Compound  System  Functional  Remark  Result
chlorine-terminated silicon (111) with one chlorine atom on each outermost silicon atom  In atom (in C2H6In; bonded to 2 C, and to Cl of the surface) of reacted InMe3 (split into C2H6ClIn (with Cl from the slab, with no bond to the surface) and CH3 (on Si)), coverage 0.87 per nm²  r²SCAN+rVV10  other products may be lower  bond length In-C 2.14 Å; bond length In-Cl (to the surface) 2.40 Å; height above the adsorbate-free surface's top heavy atom 2.8 Å
O-covered Ir(111) (0.25 ML, fcc sites, 2×2)  In atom (in CH3In; bonded to C, and to 3 Ir of the surface) of reacted InMe3 (split into CH3In (on Ir) and 2 × CH3 (on Ir)), coverage 0.98 per nm²  r²SCAN+rVV10  other products may be lower  bond length In-C 2.13 Å; shortest bond length In-Ir (to the surface) 2.69 Å; longest bond length In-Ir (to the surface) 2.73 Å; height above the adsorbate-free surface's top heavy atom 1.0 Å
gaseous chlorodimethylindium (InMe2Cl)  In atom (bonded to 2 C and Cl), isolated molecule  r²SCAN+rVV10  -  bond length In-C 2.14 Å; bond length In-Cl 2.38 Å